Calculated properties

Ga2NP (P3m1)
functional: DFT-PBE
mass density: 4.744 g/cc
mean distance to the closest neighbouring atom: 2.090 Å
a-axis length: 3.555 Å
lattice parameter c: 5.899 Å
first-shell ⟨d⟩ at the Ga site: 2.148 Å

CGe2Pb (No. 156)
functional: r2SCAN+rVV10
mass density: 7.875 g/cc
mean distance to the closest neighbouring atom: 2.227 Å
a-axis length: 3.225 Å
lattice parameter c: 8.532 Å
first-shell ⟨d⟩ at the Pb site: 2.450 Å